Simulation summary

zinc-blende GaAs, vacancy–H defect pair (v_Ga–H_i), charge 0, spin 1, about Cs symmetry, nucleus: As with 3 Ga at 2.44 to 2.46 Å, with the most spin, mean of 2 alike
functional: r2SCAN on HSE06 geometries
remark: the ground state is unsure; the isotropic part lacks core polarization; in a test radical the isotropic part was over 25% off the all-electron value
⁷⁵As isotropic hfcc: 138 MHz
⁷⁵As anisotropic hyperfine constant b (A∥ = a + 2b): 63.8 MHz